Co(CH3NC(CH3)NCH2)(Me-amd) adsorbed on Co(0001), Me-amd: N,N'-dimethylacetamidinate / rev-vdW-DF2 / net Bader charge on the adsorbate: -0.89 e / work function change on adsorption (one adsorbate per 1.33 nm²): -1.49 eV / highest harmonic wavenumber of the adsorbate: 3035 cm-1
amorphous InGaZnO4 (cooled at 270 K/ps), Ga atom (neighbours O at 1.82, 1.86 and 1.91 Å; H at 1.57 Å; nearest metal Ga at 3.12 Å; 1.57 Å from the defect) at an O vacancy holding one H (charge +1; as H on metal; the missing O was bonded to 1 In, 1 Ga and 2 Zn; nearest metals Ga at 1.9 Å, Zn at 2.4 Å, Zn at 2.5 Å, In at 2.8 Å and Ga at 3.3 Å) / LAK ΔSCF on r2SCAN geometries (remark: not checked against measurements; a learned potential made the glass; without the cell's charged background, about 0.2 eV higher per unit of positive charge) / core-level Ga 2p binding-energy shift (relative to its element's mean in the defect-free film): 0.04 eV
amorphous In-Ga-Zn oxide (In:Ga:Zn = 10:1:1), O atom (neighbours In at 2.17 Å (which has 4 O), In at 2.18 Å (6 O), In at 2.21 Å (6 O), In at 2.39 Å (6 O); 3.0 Å from the defect) at an O vacancy (charge +1; the missing O was bonded to 3 In; nearest metals In at 2.0 Å, In at 2.2 Å, In at 2.3 Å, In at 3.1 Å and In at 3.6 Å) / r2SCAN (remark: not checked against measurements; a learned potential made the glass; it may ionize in a larger cell; this form is never the stable one in HSE06) / isotropic ¹⁷O hyperfine coupling: -47.9 MHz / principal ¹⁷O hyperfine value (smallest in size): -40.5 MHz / principal ¹⁷O hyperfine value (middle in size): -40.7 MHz / principal ¹⁷O hyperfine value (largest in size): -62.4 MHz
hydroxylated α-cristobalite SiO$_{2}$(101) with 4.9 single silanols per nm², reaction O-ZrCl3* + H2O + H2O → O-ZrCl2(OH)* + HCl + H2O (co-reactant's ligand exchange; following O-H* + ZrCl4 → O-ZrCl3* + HCl; the grafted Zr is bonded to one O and one OH of the surface), 1.63 nm² surface cell / HSE06-D3(BJ)//r2SCAN+rVV10 (remark: not checked against measurements) / co-adsorption energy of both molecules before reaction (negative if bound): -1.76 eV / reaction energy (from the separated reactants to the separated products): 0.31 eV / reaction energy (from the separated reactants to the adsorbed products, before desorption): -0.66 eV / desorption energy of both gaseous products: 0.97 eV
the gas-phase dissociative electron attachment e⁻ + ZnMe(SiMe3) → ZnMe⁻ + SiMe3 / r2SCAN-D4//ωB97X-D3(BJ) (remark: not checked against measurements) / thermochemical threshold energy at 0 K: 1.99 eV
(0001) surface of β-Si$_{3}$N$_{4}$ bearing 6.0 NH$_{2}$ and 6.0 NH per square nanometer, band of the wag of NH2 bonded to Si (3 modes per cell), cell area 1.5 nm² / r2SCAN+rVV10 (remark: less sure, as it couples to atoms that were held) / share of the named motion in the band: 52 %
wurtzite GaN containing 8.33 at.% boron relative to total cations, zero pressure, one Ga$_{44}$B$_{4}$N$_{48}$ SQS / r2SCAN+rVV10 (remark: not checked against measurements) / longitudinal sound speed along c at open circuit: 8.32 km/s
Heusler Cu2ZrAl in Fm-3m, r2SCAN structure / PBEsol + Boltzmann transport with a constant mean free path (remark: the same calculation in r2SCAN missed its lab check) / ordinary weak-field Hall coefficient at 295 K (negative if electron-like): -2.03 ×10⁻¹⁰ m³/C
HfZrO4 in Pc, Ga on Hf's site, an ordered alloy, in its lowest form at each charge / DD-r2SCAN (remark: not checked against measurements) / lowest principal value of the elastic dipole (positive if it expands the crystal) (charge -1, Fermi level at the valence band top): -3.6 eV / middle principal value of the elastic dipole (positive if it expands the crystal) (charge -1, Fermi level at the valence band top): -2.5 eV / highest principal value of the elastic dipole (positive if it expands the crystal) (charge -1, Fermi level at the valence band top): 4.2 eV
InGaZnO$_{4}$:Al (R3m) at a doping concentration of 4.9×10²⁰ cm⁻³ (4% of In replaced), Ga/Zn layer-ordered crystal, periodic neutral dopants, pristine r2SCAN cell, no SOC / TASK on r2SCAN geometries (remark: not checked against measurements) / shift of the valence band edge on doping (aligned at the host's cores): -0.002 eV / spectral weight kept by the valence band edge: 99 % / share of the valence band edge on Al: 0.0 % / shift of the conduction band edge on doping (aligned at the host's cores): 0.004 eV / spectral weight kept by the conduction band edge: 100 % / share of the conduction band edge on Al: 0.3 %
HfO$_{2}$ on SiO$_{2}$ (both amorphous), Hf atom (bonded to 6 O at 1.97 to 2.73 Å; 2.1 Å from the defect's centre; 4.8 Å into the amorphous HfO2 from the interface) at an O vacancy (charge +1; spin moment 1 μB; 5.5 Å into the amorphous HfO2 from the interface) in a stack / HSE06 (remark: one small model of the interface) / intrinsic-atomic-orbital (IAO) charge of Hf (ground state): 1.38 e
otherwise uncovered silicon (001) surface with 2×1 periodicity, reaction Ge2H5* → GeH2* + GeH3* (decomposition of an adsorbed fragment; the group's GeH3 moves to a surface Si atom that is bonded to its site, and its Ge atom bonds to a surface Si atom that is bonded to its site) at neighbouring atoms of two dimers in one row (Si-Ge2H5 and Si-H), 2.36 nm² surface cell / HSE06-D3(BJ)//r2SCAN+rVV10 (remark: not checked against measurements; a state with two lone dangling bonds may have a lower, spin-polarized form) / reaction energy: -0.22 eV
gas-phase dissociative ionization e⁻ + AlH3(NMe3) → AlH2(NMe3)⁺ + H + 2 e⁻ / r2SCAN-D4//ωB97X-D3(BJ) (remark: not checked against measurements) / thermochemical threshold energy at 0 K: 8.96 eV
rhombohedral Sb2Te3 in R-3m, interstitial C / HSE06 + a hydrogenic model with r2SCAN's band mass (remark: an unsure finite-size correction; a lower state may be missing; spin-orbit coupling matters here, and is left out; this method missed its lab check) / transition level above valence band (0/-1): 0.00 eV / transition level below conduction band (0/-1): 0.43 eV / transition level above valence band (-1/-2): 0.00 eV / transition level below conduction band (-1/-2): 0.43 eV
gas-phase reaction e + ReO$_{2}$F$_{3}$ → ReOF$_{3}$ + O⁺ + 2e / PBE0-D3(BJ)//ωB97X-D3(BJ) (remark: not checked against measurements) / thermochemical threshold energy at 0 K: 19.41 eV
substitutional Ge on one Al site 2.9 Å below the Al-terminated NiAl(100) surface / RPBE on rescaled rev-vdW-DF2 geometries (remark: the same calculation in rev-vdW-DF2 missed its lab check on pure metals; the clean slab may be magnetic) / substitution energy (Ge taken from solid Ge, Al returned to solid Al): 1.17 eV
RhSi in Pnma, orthorhombic, (1 1 1) facet, outer planes as cut: Rh/Rh/Si/Rh at depths of 0.0/0.2/1.1/1.2 Å, axes: 5.6 × 3.1 × 6.4 Å / RPBE//rev-vdW-DF2 (remark: not checked against measurements) / surface energy (at mid-range chemical potentials): 1.71 J/m2
bare TiN(100), surface Ti atom (bonded to 5 N, and to O of the adsorbate; level with the adsorbate-free surface's top heavy atom; one of 2 alike) beside reacted EtCOOH (split into C3H5O2 (on Ti) and H (on Ti)), coverage 0.86 per nm² / RPBE ΔSCF on r2SCAN+rVV10 geometries (remark: its lab check passed, but had no case like this; other products may be lower) / core-level Ti 2p3/2 binding-energy shift (relative to the substrate's own line): 0.34 eV
amorphous oxide of Ga and Zn in the atomic ratio 5:1, O atom (bonded to 2 Ga and 1 Zn; 3.32 Å from the defect) (the lower in shift of 2 such) at an O vacancy holding one H (charge -1; as H on metal; the missing O was bonded to 3 Ga; nearest metals Ga at 1.3 Å, Ga at 2.0 Å, Ga at 2.4 Å, Ga at 3.0 Å and Ga at 3.5 Å) / r2SCAN (remark: not checked against measurements; a learned potential made the glass; metals trap two of the electrons, and in HSE06 such forms are almost never as stable as charge +1; without the cell's charged background, about 0.2 eV higher per unit of positive charge; with the core hole its sign may differ) / initial-state O 1s binding-energy shift (relative to its element's mean in the defect-free film): -0.60 eV / initial-state O 1s binding-energy shift (relative to the same atom without the defect): -0.40 eV
rupture of the Si–N bond of SiH(NH$_{2}$)$_{2}$–NHSiH$_{3}$ (a model compound for polysilazane or hydrogen-rich nitride) by the combined action of HF and H$_{3}$O⁺ in aqueous media, 3 additional explicit water molecules, 1 M preassociated etchant, alternative associative pathway, not the lowest path found / ωB97M-V/SMD//B3LYP-D4 (remark: this method missed its lab check; ωB97M-V's Si-N barriers are far below those from measured etch rates) / Gibbs energy barrier at 25 °C (largest rise from the reactants or any minimum reached first): 30.9 kJ/mol
rutile SnO$_{2}$ in P4$_{2}$/mnm, tetragonal, niobium–gallium defect pair (NbSn–GaSn), in the q = 0 charge state / r2SCAN (remark: such values missed their lab check) / initial-state O 1s binding-energy shift from the perfect crystal (mean over 2 atoms 1.3 Å from the defect's centre): 0.25 eV / initial-state O 1s binding-energy shift from the perfect crystal (mean over 2 atoms 2.5 Å from the defect's centre): -0.17 eV / initial-state O 1s binding-energy shift from the perfect crystal (mean over 2 atoms 2.6 Å from the defect's centre): 0.24 eV / initial-state O 1s binding-energy shift from the perfect crystal (mean over 2 atoms 3.3 Å from the defect's centre): -0.34 eV / initial-state O 1s binding-energy shift from the perfect crystal (mean over 2 atoms 3.5 Å from the defect's centre): 0.03 eV / initial-state O 1s binding-energy shift from the perfect crystal (mean over 2 atoms 3.9 Å from the defect's centre): -0.02 eV
Hf(OMe)4 adsorbed on bare θ-TaN(0001), ending in Ta, non-dissociative adsorption, θ = 1.12 nm⁻² / r2SCAN+rVV10 (remark: partly dissociated, with a bond stretched by over 18%; the surface is metastable, as it has a lower form) / net Bader charge on the adsorbate: -0.85 e / work function change on adsorption: -2.15 eV
monolayer 1T-PtSe$_{2}$ (free-standing) containing SH_Se / HSE06 / highest stable charge: 1 e / lowest stable charge: -1 e
clean W(110), ordered monolayer of the thiol C7H8S (R-SH → RS* + ½ H2, R = benzyl), packing density 4.04 molecules/nm², 2 per supercell / r2SCAN+rVV10 on rev-vdW-DF2 geometries (remark: this kind of calculation missed its lab check; such changes were mostly too negative) / change in work function on coating: -1.68 eV
hydroxylated α-Al$_{2}$O$_{3}$(0001) surface with 15.3 bridging OH groups per nm², surface O atom (bonded to 2 Al, and to Si of the adsorbate; accepting an H bond from O; 0.2 Å above the adsorbate-free surface's top heavy atom) beside the adsorbed product of the step O-H* + SiMe3Cl → O-SiMe3* + HCl, θ = 0.73 nm⁻² / PBEsol ΔSCF on r2SCAN+rVV10 geometries (remark: its lab check passed, but had no case like this; the product may have lower forms) / core-level O 1s binding energy (from the vacuum level of the adsorbate-free surface, calibrated to one measured line): 534.99 eV / core-level O 1s binding-energy shift (relative to the substrate's own line): 0.64 eV
gaseous POCl2, name: dichlorooxophosphorus / ωB97X-D3(BJ) / zero-point energy: 0.196 eV
the aqueous cleavage of the Si-N bond of Si(OSiH3)3-NHSiH3 (a cluster model of silicon oxynitride) by water, 3 further explicit waters, in pure water, associative path / PBE0-D3(BJ)/SMD//B3LYP-D4 (remark: this method missed its lab check) / Gibbs energy of the reactant complex relative to the separated reactants (25 °C): 24.4 kJ/mol / Gibbs energy of the first transition state relative to the separated reactants (Si-O forms, 25 °C): 52.7 kJ/mol / Gibbs energy of the first intermediate relative to the separated reactants (adduct, 25 °C): 48.0 kJ/mol / Gibbs energy of the second transition state relative to the separated reactants (H transfer, 25 °C): 77.5 kJ/mol / Gibbs energy of the second intermediate relative to the separated reactants (adduct, 25 °C): 74.3 kJ/mol / Gibbs energy of the third intermediate relative to the separated reactants (adduct, 25 °C): 27.5 kJ/mol
hydroxylated ($\bar{1}$11) surface of monoclinic HfO$_{2}$ with 2.3 terminal OH/nm² and 2.3 bridging OH/nm², band of the bend of OH bonded to Hf (one mode per cell) at the reacting site before the step OH* + aniline → NHPh* + H2O, cell area 1.3 nm² / r2SCAN+rVV10 / share of the named motion in the band: 78 %
Cu in Fm$\bar{3}$m, cubic, pair of substitutional Cl and F atoms on the Cu sublattice, 108-site supercell, 2.67 Å apart, on lattice sites 2.53 Å apart, sharing no host neighbours / r2SCAN / shortest F-Cu distance: 2.06 Å / displacement of F off the lattice site: 0.62 Å
gas-phase dissociation AsCl2(NHMe) → AsCl2 + NHMe / ωB97M-V//ωB97X-D3(BJ) (remark: not checked against measurements) / bond dissociation energy at 0 K: 2.77 eV
amorphous oxide with a metal composition of In:Ga:Zn = 5:1:6, In atom (neighbours O at 2.02, 2.05, 2.13 and 2.13 Å; nearest metal Zn at 3.04 Å; 2.29 Å from the defect) at an O vacancy (charge +2; the missing O was bonded to 1 In, 1 Ga and 2 Zn; nearest metals Zn at 2.0 Å, Ga at 2.1 Å, In at 2.3 Å, Zn at 2.8 Å and Zn at 3.0 Å) / LAK ΔSCF on r2SCAN geometries (remark: not checked against measurements; a learned potential made the glass; without the cell's charged background, about 0.2 eV higher per unit of positive charge) / core-level In 3d binding-energy shift (relative to its element's mean in the defect-free film): 0.46 eV
pristine (001) facet of β-phase Mo$_{2}$N, surface Mo atom (bonded to 3 N; 2.2 Å below the surface's top heavy atom; one of 16 alike) / PBEsol ΔSCF on r2SCAN+rVV10 geometries (remark: its lab check passed, but had no case like this) / core-level Mo 3d5/2 binding-energy shift (relative to the substrate's own line): -0.23 eV